Simulation summary

crystal	space group	case	theory	remark	result
ordered Sc0.5Al0.5N	Cmmm, No. 65	-	GW (G₀W₀@HSE06)	-	computed Eg 2.26 eV
AuBaIn3	I4mm, No. 107	(110) plane strained biaxially by +1%	optPBE-vdW	-	computed Eg 0.00 eV
Cr2In	I4/mmm, No. 139	-	PET-OMat-S (machine-learned potential)	-	V/N 14.8 Å^3/atom
O2PbV	R-3m, No. 166	+2% [11-20] uniaxial strain	optB88-vdW	-	total magnetic moment per atom 0.45 μ_B/atom
Ag6In	C2/m, No. 12	-	r2SCAN meta-GGA	-	average distance between Ag and its 12 nearest neighbours 2.934 Å
ClI5SnZr	P1, No. 1	-	HSE06 hybrid DFT	-	computed Eg 2.00 eV
AsMg4P2Rb	P4/mmm, No. 123	+2.4% [100] uniaxial strain	PET-OMat-S+D3(BJ) (machine-learned potential)	without LO-TO splitting	ω_max(Γ) 361 cm⁻¹
rock-salt ZnO	Fm-3m	+0.75% uniaxial strain along [001]	r2SCAN meta-GGA	-	strain energy 0.235 meV per atom; uniaxial stress σ (positive in tension) 0.983 GPa
ordered Ga0.75Al0.25N	R3m, No. 160	-1.6% [11-20] uniaxial strain	r2SCAN meta-GGA	-	lowest Γ-point phonon frequency excluding acoustic modes (imaginary reported as negative) 105.5 cm⁻¹
ordered Al2S2Te0.5Se0.5	Imm2, No. 44	-	SOGGA	-	computed Eg 2.48 eV
BIr6Y2	Fm-3m, No. 225	-	DFT (PBEsol)	-	computed Eg 0.00 eV
CaF6Rb2Zn	Fm-3m, No. 225	at the lattice parameters of Rb2CaCdF6	DFT (PBEsol)	without LO-TO splitting	ω_max(Γ) 406 cm⁻¹